Computed values

| crystal | space group | method | remark | result |
|---|---|---|---|---|
| CoNi3Si4 | Pm, No. 6 | DFT (PBE) | - | volume 12 Å³ per atom |
| Pb2NbTiO6 | Pmm2, No. 25 | DFT (r2SCAN) | - | density of states within about 0.2 eV of the Fermi level 0.260 states/eV per atom |
| Zr2VCN2 | P-3m1, No. 164 | DFT (PBEsol) | doubtful: it includes the strain energy of another functional's geometry | formation energy -1.3 eV per atom |
| TaNb2BiO10 | P-4, No. 81 | PET-OMat-S+D3(BJ) (machine-learned potential) | without LO-TO splitting | highest zone-center phonon 925 cm⁻¹ |